{"formula": "α-cristobalite SiO₂(101) surface with 4.9 single silanol groups per nm²", "case": "band of the rock of CH3 bonded to C (mixed with the C-C stretch of CH3 bonded to C; the 2nd highest in wavenumber of 3 such; 5 modes per cell) at the reacting site after the step O-H* + Mo(NtBu)2(NMe2)2 → O-Mo(NtBu)2(NMe2)* + HNMe2, 1.6 nm² cell", "xc": "PBEsol", "remark": "not checked against measurements; the product may have lower forms; rough, from few k-points", "infrared intensity (per cell, summed over both in-plane directions) [km/mol]": 2.7}
{"formula": "β-phase Si₃N₄ (0001) surface with areal densities of 6.0 NH₂/nm² and 6.0 NH/nm²", "case": "band of the antisymmetric Si-C stretch of CH3 bonded to Si (mixed with the rock of CH3 bonded to Si; skeletal bend at Si bonded to two C and two N; the higher in wavenumber of 2 such; one mode per cell) at the reacting site after the step N-H* + SiMe2(NMe2)2 → N-SiMe2(NMe2)* + HNMe2, 1.5 nm² cell", "xc": "rev-vdW-DF2", "remark": "not checked against measurements; the product may have lower forms", "infrared intensity (per cell, field normal to the surface) [km/mol]": 7.8}